MS2 gives HfSiO4 (Cmmm) (remark: doubtful: it includes the strain energy of another functional's geometry) a formation energy of -2.9 eV/atom. Measurements on HfSiO4 (hafnon (zircon structure), I41/amd) find a formation enthalpy of -2050.6 kJ/mol (298 K, drop solution calorimetry).